{"compound": "Y2InSn", "space_group": "P21/m", "method": "r²SCAN", "N(E_F) [per eV per atom]": 0.68}
{"compound": "trigonal Ta₃SBr₄Cl₃", "space_group": "#156", "method": "r2SCAN+rVV10", "electron effective mass [m_0]": 3.10}
{"compound": "Ba3Ca4Ag4", "space_group": "Immm", "method": "r²SCAN", "interband imaginary permittivity ε″ at 0.5 eV": 74, "interband imaginary permittivity ε″ at 0.75 eV": 45, "interband imaginary permittivity ε″ at 1 eV": 29, "interband imaginary permittivity ε″ at 1.25 eV": 20, "interband imaginary permittivity ε″ at 1.5 eV": 15, "interband imaginary permittivity ε″ at 2 eV": 5.9}
{"compound": "monoclinic CdTeBr₆", "space_group": "#12", "method": "r2SCAN+rVV10", "formation energy per atom [eV atom⁻¹]": -0.58}
{"compound": "orthorhombic Ag₄ZnAl", "space_group": "#65", "method": "r²SCAN", "formation energy per atom [eV atom⁻¹]": -0.04}
{"compound": "RhIr5Al6", "space_group": "Cmmm", "method": "r²SCAN", "principal EFG component V_zz at the Rh site [×10²¹ V/m²]": -1.40, "asymmetry parameter of the electric field gradient at Rh": 0.31}
{"compound": "monoclinic (NH₄)₂HAsO₄", "space_group": "#14", "method": "HSE06", "calculated lowest direct bandgap [eV]": 6.10, "calculated band gap with SOC [eV]": 6.10}
{"compound": "orthorhombic La₆Mg₅Zn", "space_group": "#65", "method": "r²SCAN", "ρλ along the worst axis [×10⁻¹⁶ Ω m²]": 22.0}
{"compound": "orthorhombic Ba₂Ag₄Sn₅", "space_group": "#71", "method": "r²SCAN", "electronic density of states N(E_F) with SO coupling [per eV per atom]": 0.40}
{"compound": "BaGaSn", "space_group": "P3m1", "method": "r²SCAN", "N(E_F) [per eV per atom]": 0.43}
{"compound": "tetragonal La₂RhPt₃Al₄", "space_group": "#115", "method": "r²SCAN", "interband imaginary permittivity ε″ at 3 eV": 8.6, "interband imaginary permittivity ε″ at 5 eV": 7.4}
{"compound": "MnSnBr4", "space_group": "C2/m", "method": "r2SCAN+U+rVV10", "valence-band hole effective mass at an angle of 12° to the reciprocal axis c* [m_0]": 0.43, "hole eff. mass (b direction) [m_0]": 1.1, "m_h at 12° to [100] [m_0]": 1.7}
{"compound": "Y3Pd2Si4", "space_group": "C2/m", "method": "r²SCAN", "N_4d(E_F) of Y in states/(eV·Y atom)": 0.51, "N_4d(E_F) of Pd in states/(eV·Pd atom)": 0.19, "N_3p(E_F) of Si in states/(eV·Si atom)": 0.29}
{"compound": "triclinic AgCuCl₆", "space_group": "#2", "method": "HSE06", "calculated bandgap [eV]": 1.61}
{"compound": "C5H16NO5P", "space_group": "P-1", "method": "r2SCAN+rVV10", "effective mass of electrons at an angle of 15° to the crystallographic a axis [m_0]": 0.85, "effective mass of electrons at an angle of 17° to [11̄1̄] [m_0]": 0.94, "effective mass of electrons at an angle of 8° to [011̄] [m_0]": 1.1}
{"compound": "orthorhombic CuBSeS", "space_group": "#24", "method": "r2SCAN shifted to the HSE06 gap", "a-axis refractive index at 589 nm": 2.92, "refractive index for 589 nm light polarised parallel to the b-axis": 2.99, "refractive index n_c at 589 nm": 2.95}
{"compound": "monoclinic Y₂CoF₈", "space_group": "#12", "method": "r2SCAN+U", "modulus of rigidity [GPa]": 37.4, "tensile modulus [GPa]": 98.4, "ν": 0.32, "density ρ [g/cm^3]": 4.45, "hydrostatic bulk modulus [GPa]": 85.7, "A_U": 4.1}
{"compound": "triclinic C₂₈H₁₂F₂I₂N₄S₁₂", "space_group": "#2", "method": "r2SCAN+rVV10", "N(E_F) [per eV per atom]": 0.097}
{"compound": "Sc4GaN2S", "space_group": "P-6m2", "method": "r²SCAN", "elastic tensor component C11 [GPa]": 253, "elastic tensor component C12 [GPa]": 68.6, "elastic tensor component C13 [GPa]": 71.0, "elastic tensor component C33 [GPa]": 245, "elastic tensor component C44 [GPa]": 94.4}
{"compound": "Ba3LaTa2O9", "space_group": "P-3m1", "method": "r²SCAN", "electronic density of states N(E_F) with SO coupling [per eV per atom]": 0.25}
{"compound": "Cs3KMn2Cl8", "space_group": "P-3m1", "method": "r2SCAN + spin-orbit coupling", "magnetocrystalline anisotropy constant [MJ/m³]": -0.053, "magnetic anisotropy ΔE [meV per magnetic atom]": -0.078}
{"compound": "tetragonal BaMgGaGe₂", "space_group": "#119", "method": "r²SCAN", "n(Ge 4s) per atom summed over filled states": 1.6, "occupied Ge 4s band centre relative to E_F [eV]": -8.11, "n(Ge 4p) per atom summed over filled states": 3.4, "occupied Ge 4p band centre relative to E_F [eV]": -2.44}
{"compound": "orthorhombic NaCdZn₂F₇", "space_group": "#74", "method": "r²SCAN", "convex hull distance ΔE_hull [meV/atom]": 13, "E_coh [eV atom⁻¹]": 3.66, "density ρ [g/cm^3]": 4.86}
{"compound": "monoclinic Mg₅Pt₃", "space_group": "#12", "method": "r²SCAN", "interband imaginary permittivity ε″ at 3 eV": 9.7, "interband imaginary permittivity ε″ at 5 eV": 4.4}